{"formula": "yttrium(III) fluoride", "sg": "P3̄m1, trigonal", "xc": "HSE06", "theoretical direct band gap [eV]": 10.10}
{"formula": "defect chalcopyrite cadmium aluminum sulfide", "sg": "I4̄, tetragonal", "case": "+2.4% biaxial strain in (110), no Poisson relaxation", "xc": "PBEsol+D3", "remark": "doubtful", "hole effective mass (harmonic mean over directions) [m_e]": 1.599}
{"formula": "MnCuS₂", "sg": "R3̄m, rhombohedral", "xc": "PBE", "remark": "not the ground state", "theoretical bandgap [eV]": 0.00}
{"formula": "MoNi", "sg": "P4/mmm", "case": "-0.8% biaxial strain in the (001) plane", "xc": "r²SCAN", "remark": "without LO-TO splitting", "maximum zone-center phonon frequency (no LO-TO splitting) [1/cm]": 250}
{"formula": "TlCr₂", "sg": "I4/mmm, tetragonal", "xc": "PBEsol", "remark": "without LO-TO splitting", "maximum zone-center phonon frequency (no LO-TO splitting) [1/cm]": 333}
{"formula": "Ge₂Al₂Se₅", "sg": "P3̄m1, trigonal", "xc": "r2SCAN+rVV10", "remark": "doubtful: it includes the strain energy of another functional's geometry", "formation enthalpy [eV atom⁻¹]": -0.56}
{"formula": "NbTiSi₂", "sg": "P4/mmm, tetragonal", "xc": "PET-MAD-S 1.6 (machine-learned potential)", "lowest zone-centre optic mode frequency (negative when imaginary) [1/cm]": -71.13}
{"formula": "ordered WS₀.₅Se₀.₅Te", "sg": "P3m1, trigonal", "case": "(0001)-plane biaxial strain: -1.5%", "xc": "r2SCAN+D3(BJ)", "hole effective mass (harmonic mean over directions) [m_e]": 0.949, "E_strain [meV atom⁻¹]": 6.860, "mean in-plane stress σ∥ (positive = tensile) [GPa]": -3.325}
{"formula": "ordered Hf₀.₅Zr₀.₅GeO₄", "sg": "Amm2, orthorhombic", "xc": "PBE", "remark": "doubtful", "hole effective mass (harmonic mean over directions) [m_e]": 1.535}
{"formula": "WHfO₅", "sg": "C2, monoclinic", "case": "(100)-plane biaxial strain: +1.2%", "xc": "PBEsol", "E_strain [meV atom⁻¹]": 2.500, "mean in-plane stress σ∥ (positive = tensile) [GPa]": 3.085}
{"formula": "ordered W₀.₂₅Mo₀.₇₅S₂", "sg": "Pmm2, orthorhombic", "case": "(010)-plane biaxial strain: +3%", "xc": "GFN1-xTB (tight binding)", "remark": "doubtful: it relaxed to a cell whose proportions differ from the given one's by over 8%", "cell volume per atom [Å3/atom]": 18.5}
{"formula": "Mn₂Mg₂N", "sg": "P4/mmm, tetragonal", "xc": "LDA", "electronic density of states near the Fermi level (within about 0.4 eV) [states/eV per atom]": 0.784, "maximum site-projected spin moment [Bohr magnetons]": 2.959}